rock-salt BiSe by vdW-DF-C09 (remark: doubtful) -> average Fermi velocity 9.655 10⁵ m/s
Ta2SiGe (Pmmm) by GGA-PBE (remark: doubtful) -> average Fermi velocity 7.160 10⁵ m/s
hexagonal NbN (P63/mmc), on the lattice of ZrN by r²SCAN (remark: doubtful) -> average Fermi velocity 4.590 10⁵ m/s
cubic CoNi2 (Fm-3m) by GGA-PBEsol -> average Fermi velocity 1.446 10⁵ m/s, spin polarization ratio near the Fermi energy -77.88 %, maximum atom-resolved spin moment 1.805 μB
tetragonal TiLi (P4/nmm) by GGA-PBEsol (remark: doubtful) -> average Fermi velocity 2.543 10⁵ m/s
trigonal Cd2SbBr (P3m1), on the lattice of Cd2AsBr by GGA-PBEsol (remark: doubtful) -> average Fermi velocity 5.126 10⁵ m/s
L11 PtCu (R-3m), -0.5% biaxial strain in the (0001) plane by GGA-PBEsol -> average Fermi velocity 7.658 10⁵ m/s, energy relative to the unstrained structure 1.000 meV atom⁻¹, mean in-plane stress (negative in compression) -2.154 GPa
hexagonal HfN (P63/mmc), -1% biaxial strain in the (0001) plane by DFT-LDA (remark: doubtful) -> average Fermi velocity 5.058 10⁵ m/s